First-principles data

| Formula | Space group | Case | measured | Functional | Result |
|---|---|---|---|---|---|
| MnGe3Te4 | R-3m, #166 | - | - | HSE06 hybrid DFT | largest spin moment on one atom 4.484 μB |
| Co2Cu2TeO6 | C2/m, #12 | - | - | OFR2 | largest spin moment on one atom 2.589 μB |
| AmRbO2F2 | R-3m, #166 | +1.5% biaxial strain in the (11-20) plane | - | HSE06 hybrid DFT | largest spin moment on one atom 3.519 μB |
| CrRbI3 | C2/m, #12 | - | - | DFT (PBEsol) | largest spin moment on one atom 3.405 μB |
| Ba3FeTa2O9 | P-3m1 | +3% biaxial strain in the (0001) plane, other dimensions held | - | HSE06 hybrid DFT | largest spin moment on one atom 3.712 μB |
| KErS2 | P63/mmc | - | - | DFT (PBEsol) | largest spin moment on one atom 2.788 μB |
| ZrCr4Se8 | P-3m1, #164 | spins ferromagnetic | - | HSE06 hybrid DFT | largest spin moment on one atom 3.067 μB |
| UAsSe | P4/nmm | - | ordered moment = 1.5 μB (ZrSiS type, for U) | MN12-SX | largest spin moment on one atom 2.622 μB |
| FeIn2S4 (iron indium sulfide) | I-4, #82 | -0.5% biaxial strain in the (110) plane | - | r2SCAN meta-GGA | largest spin moment on one atom 3.414 μB; energy relative to the unstrained cell 0.365 meV/atom; mean in-plane stress, positive in tension -0.398 GPa |
| zircon-type gadolinium vanadate | - | - | - | v2-sregTM | largest spin moment on one atom 6.792 μB |
| Nb2MnTe4 | C2/m | spins up-up-down | - | WC | largest spin moment on one atom 3.695 μB; energy relative to the parallel start -17.32 meV per Mn atom |
| TiCr2CdO6 | R3, #146 | - | - | HSE06 hybrid DFT | largest spin moment on one atom 2.633 μB |